First-principles data

| formula | symmetry | case | theory | remark | result |
|---|---|---|---|---|---|
| β-phase Si$_3$N$_4$ (0001) surface functionalized with NH$_2$ at 6.0 groups/nm² and NH at 6.0 groups/nm² | - | etch step (*N)2(*NH)GeF + HCl(g) → (*N)2GeClF···*NH2 (HCl adding across the Ge-N back bond (to *NH); Ge in place of the reacting Si atom), supercell cross-section 1.50 nm² | transition-state theory on HSE06-D3(BJ)//r2SCAN+rVV10 | r2SCAN+rVV10 missed its lab check on barriers; a higher saddle may lie on the way | log₁₀ of the barrier-crossing rate (s⁻¹ per free site) from the gas phase at 250 °C and 1 Torr 0.1; log₁₀ of the barrier-crossing rate (s⁻¹ per free site) from the gas phase at 600 °C and 1 Torr 1.1 |
| bond-breaking step that turns adsorbed AlHF$_2$ into adsorbed AlF$_2$ plus hydrogen adatom on Al/Ir-terminated IrAl(110) | - | - | r2SCAN+rVV10//rev-vdW-DF2 | the same calculation in rev-vdW-DF2 missed its lab check | transition-state energy relative to the gas-phase reactant -3.30 eV |
| gas-phase dissociation TiCl2(NEt2) → TiCl2 + NEt2 | - | - | ωB97M-V//ωB97X-D3(BJ) | not checked against measurements | bond cleavage energy at 0 K 3.30 eV |
| Ni$_2$Si | Pnma | native nickel interstitial | PBEsol + transition-state theory with r2SCAN vibrations | the same calculation in r2SCAN missed its lab check on diffusion in compounds | log10 D$_d$ ∥ c (defect diffusivity in cm²/s, T = 300 °C) -5.0 |
| amorphous SiO$_2$ surface with an OH density of 4.1 nm⁻² | - | reaction [CH3O3S]* + MoCl5 → Cl* + [CH3O3S]MoCl4 at a full inhibitor layer of methanesulfonic acid (bound by MeSO3H + OH* → CH3SO3* + H2O; 3.4 per nm²), simulation cell cross-section 1.45 nm² | rev-vdW-DF2//r2SCAN+rVV10 | not checked against measurements; one patch of a glass that a learned potential made; the slab has a lower form | reaction energy to the adsorbed products, relative to the separated reactants -0.40 eV; ΔE, separated reactants → separated products 0.32 eV |
| MeSO3H adsorbed on bare Cu(111) | - | coverage 1.14 per nm², intact | r2SCAN+rVV10 in VASP | this method missed its lab check | binding energy to the surface (negative if bound) -0.72 eV |
| P42/mnm SnO$_2$ containing 8.6×10²⁰ Cl atoms/cm³ in place of 1.56% of the O atoms | - | neutral dopants in a periodic supercell, undoped r2SCAN lattice parameters, C$_{2v}$ site symmetry, without SOC | TASK on r2SCAN geometries | not checked against measurements; another form is close in energy, and other methods may prefer it | change in VBM energy due to doping, with the host atom cores as reference -0.019 eV; unfolded weight at the valence band edge E$_v$ 96 %; projection of the VBM state onto Cl 0.6 %; E$_C$(doped) − E$_C$(undoped) with the host cores aligned -0.040 eV; remaining spectral weight at the bottom of the conduction band 99 %; percentage contribution of chlorine to the conduction band minimum (CBM) 0.8 % |
| gas-phase dissociative electron attachment e⁻ + AsH2(NEt2) → AsH2 + NEt2⁻ | - | - | r2SCAN-D4//ωB97X-D3(BJ) | not checked against measurements | thermochemical threshold at 0 K 1.35 eV |
| IrCl(CO)2 adsorbed on Si-terminated IrSi(011) (axes b < a < c) | - | - | r2SCAN+rVV10//rev-vdW-DF2 | the same calculation in rev-vdW-DF2 missed its lab check | ΔE$_f$ (vs. Ir(s), CH$_4$(g), H$_2$O(g), HCl(g), H$_2$(g)) 1.70 eV |
| O vacancy with added H near the interface of SiO2 on 4H-SiC(11-20) | - | at a depth of 0.6 Å in amorphous SiO$_2$ from interface 1 | HSE06 hybrid DFT | one site in one model; the passivant doesn't stay bonded at the defect | total spin magnetic moment (q = +1) 0.00 μB; closest-neighbor bond length of the H atom, to O, charge state +1 1.003 angstrom; net atomic charge on the H atom from IAO population analysis, charge state +1 0.40 e |
| polar orthorhombic ZrO$_2$ (space group 29) with cation-site Ca at 9.38% and compensating O vacancies on 4.69% of the O sublattice | - | stress-free, one Zr$_{29}$Ca$_3$O$_{61}$ SQS, homogeneous ferroelectric reversal, oxygen shifting across the cation planes via the Pbcm phase | r2SCAN+rVV10 | not checked against measurements; the polar phase is strongly distorted; includes an atom's hop to another site | ferroelectric switching barrier 175.8 meV per formula unit; ΔE(reversed − initial), same dopant site occupancy 10.4 meV per formula unit; P$_s$ = ΔP/2 along the c axis 72.3 μC/cm² |
| porous organosilicate glass (SiCOH) with two methyl groups to three Si (modelled as Si27C18O45H54) | - | one N2 molecule, at one cell's lowest site, centred 2.96 Å from the nearest atom of the undisturbed glass, closest contact N to H 2.82 Å, at rest | r2SCAN+rVV10 | the glass is a bond-switching model | overall charge on the molecule by Bader partitioning 0.00 e; molecular bond length 1.112 angstrom; greatest distance moved by any atom of the glass 0.17 angstrom; strain energy stored in the glass 0.00 eV |
| ZnEt2 adsorbed on hydroxylated anatase TiO2(001), with 4.7 terminal OH per nm² | - | 0.78 intact molecules per nm² | r2SCAN+rVV10 | not checked against measurements; the real surface's reconstruction is left out | binding energy to the surface (negative if bound) -0.73 eV |
| antipolar orthorhombic (Pbca) HfO2 with La on 6.25% of the cation sites, Gd on 6.25% of the cation sites and compensating vacancies on 3.12% of the O sites | - | stress-free, one quasi-random Hf28La2Gd2O62 cell | HSE06 on r2SCAN+rVV10 geometries | not checked against measurements; 4f levels left out | highest occupied state relative to that of the ferroelectric Pca2_1 phase (anion alignment) -0.14 eV; conduction-band offset relative to the polar Pca21 phase (anion-aligned) 0.31 eV |
| fluorinated (111) surface of cubic bixbyite In$_2$O$_3$, 3.4 F atoms/nm² | - | ligand transfer F* + Al(CH3)3 → CH3* + AlF(CH3)2, which hands CH3 to a top In atom (originally bonded to 3 O and 3 F), 1.78 nm^2 surface supercell | RPBE//r2SCAN+rVV10 | not checked against measurements | E$_{ads}$ before reaction (negative = bound) -0.25 eV; E$_{rxn}$, isolated reactants to isolated products -0.03 eV; E(adsorbed products) − E(separated reactants) -1.20 eV; desorption energy of the volatile product 1.17 eV |
| glassy Si$_2$N$_2$O | - | reaction Si-O + H2 → Si-H + H-O of one molecule with one Si-O bond, mean of representative bonds, n = 3 | r2SCAN on r2SCAN+rVV10 geometries | barely checked against measurements; a learned potential made the glass; probably about 0.2 eV too low, to judge by coupled cluster on molecules; at some sites the attacked bond doesn't fully break | saddle-point energy (isolated molecule + pristine glass taken as zero) 3.08 eV; activation energy relative to the molecule's lowest-energy state next to the bond 2.79 eV |
| amorphous phase of InGaZnO$_4$ (270 K/ps quench) | - | O atom (bonded to 2 In, 1 Ga and 1 Zn at 1.86 to 2.43 Å), pristine, quenched model 7 | r2SCAN meta-GGA | such values missed their lab check; a learned potential made the glass | ¹⁷O QCC (C_Q) -3.57 MHz; quadrupolar asymmetry 0.87 |
| trivalent germanium bonded to three other Ge atoms near the Ge(001)/GeO$_2$ interface (nitrided GeO$_2$) | - | 0.9 Å into the Ge from interface 2, total charge 0, reaction: Ge• + H2 → Ge-H + H | r2SCAN+rVV10 | one path at one site in one model; the released atom ends up bonded, not free; not checked against measurements | forward barrier height 1.62 eV; reverse reaction barrier 0.75 eV; energy of reaction (final minus initial state) 0.87 eV |
| non-crystalline Ga$_2$O$_3$ | - | Ga atom (neighbours O at 1.89, 1.90, 2.00, 2.01 and 2.06 Å; nearest metal Ga at 2.96 Å; 2.02 Å from the defect) at an O vacancy (charge +1; the missing O was bonded to 3 Ga; nearest metals Ga at 1.7 Å, Ga at 1.9 Å, Ga at 2.0 Å, Ga at 3.1 Å and Ga at 3.4 Å) | r2SCAN meta-GGA | a learned potential made the glass; this form is never the stable one in HSE06 | integrated s spin density within the atom's PAW sphere 0.007 electrons; p-orbital spin population in the atom's PAW sphere 0.007 electrons; on-site d spin population (PAW sphere) 0.005 electrons |
| conversion of CH$_3$COOH and Si(NH$_2$)$_3$(NHSiH$_3$) to Si(NH$_2$)$_3$(OC(O)(CH$_3$)) and SiH$_3$(NH$_2$) in aqueous medium | - | solutes in molecular (undissociated) form, 1 M in pure water, implicit solvation only | LC-ωPBE-D3(BJ)/SMD//B3LYP-D4 | checked against only a few measurements | Gibbs free energy of reaction at 25 °C -24.1 kJ mol⁻¹ |
| bare (100) face of TiN | - | reaction Ru(tmm)(CO)3 → Ru(tmm)(CO)2* + CO* (Ru(tmm)(CO)3 = tricarbonyl(trimethylenemethane)ruthenium) at a full inhibitor layer of CF3COOH (bound by CF3COOH → C2O2F3* + ½ H2; 5.6 per nm²), simulation cell cross-section 1.78 nm² | optB88-vdW//r2SCAN+rVV10 | not checked against measurements; from a constrained structure, not a true saddle; its electronic state is in doubt | transition-state energy relative to the adsorbed state 5.74 eV |
| gas-phase conversion of WOF$_4$ to WO(SiH$_3$)F$_3$ via silylation by SiH$_4$ with release of HF | - | - | transition-state theory with Eckart tunneling on PBE0-D3(BJ)//ωB97X-D3(BJ) (ωB97X-V for some structures) | not checked against measurements | log₁₀[k$_∞$(100 °C)/(cm³ molec⁻¹ s⁻¹)] -37.1; log₁₀[k$_∞$(200 °C)/(cm³ molec⁻¹ s⁻¹)] -31.9; log₁₀[k$_∞$(300 °C)/(cm³ molec⁻¹ s⁻¹)] -28.5; log₁₀[k$_∞$(400 °C)/(cm³ molec⁻¹ s⁻¹)] -26.0 |
| SiH$_3$Cl adsorbed on the Mo (111) facet | - | - | optB88-vdW//rev-vdW-DF2 | the same calculation in rev-vdW-DF2 missed its lab check on binding energies; some starts fell apart, so it may be short-lived | ΔG of adsorption at 200 °C and a pressure of 10 Pa, harmonic adsorbate model -0.72 eV; ΔG of adsorption at 300 °C and a pressure of 10 Pa, harmonic adsorbate model -0.48 eV; ΔG of adsorption at 400 °C and a pressure of 10 Pa, harmonic adsorbate model -0.24 eV |
| vacuum-separated HfO$_2$ (101) slab containing 8 cation layers and constructed from the monoclinic structure (space group P21/c) | - | 41 Å² surface cell, 2 H$_2$O added to each of the top and bottom faces | r2SCAN+rVV10 | not checked against measurements | surface stress f along the 5.18 Å cell axis (f > 0 for tension) 0.64 N/m; surface stress perpendicular to the 5.18 Å cell edge (tensile positive) -0.58 N/m; magnitude of the surface stress f$_{xy}$ (x along the 5.18 Å cell edge) 0.01 N/m |